Task: estimate the SCAN+rVV10 result for the (110) surface of Ca3SnSe4 (P4/mmm) (5.9 Å film).
Answer: electron affinity 2.51 eV

Task: estimate the vdW-DF-C09 result for the (10-11) surface of Ir4Rh (R-3m) (9.3 Å film) (remark: doubtful: it includes the strain energy of another functional's geometry).
Answer: surface energy 3.85 J/m²

Q: What does PBEsol+DMFT give for YFe2GeP (#107)?
A: The theoretical band gap is 0.00 eV.

Q: What does DFT-PBEsol give for Ta2Te3 (#12)?
A: The density of states within about 0.2 eV of the Fermi level is 0.395 states/eV per atom.

Task: estimate the DFT-HSE06 result for the (11-20) surface plane of TiRhZn (#164) (8.7 Å film).
Answer: theoretical band gap 0.00 eV

Q: What does DFT-HSE06 give for the (100) surface plane of In2Al3P2As3 (#5) (4.5 Å film)?
A: The surface energy is 1.17 J/m².

Q: What does PET-MAD-S 1.6 (machine-learned potential) give for Pb incorporated on the Al sublattice (Pb_Al) (site 2 of 4) in Hf3WAl8 (#160) (1 in 32)?
A: The substitution energy is 2.79 eV.

Q: What does MS-B86bl give for Si incorporated on the Al sublattice (Si_Al) in Ru3Al2B2 (#65) (1 in 10) (remark: doubtful: it includes the strain energy of another functional's geometry)?
A: The substitution energy is 0.55 eV.